We ran DFT (PBEsol) on La₈Pt₂Se₂Te₃S [C2/m] and found that its electronic density of states near the Fermi level (within about 0.4 eV) is 0.701 states/eV per atom and its La₄PtSeS₂–La₄PtSeTe₂ mixing energy (Imma endmembers as reference) is 40.52 meV atom⁻¹.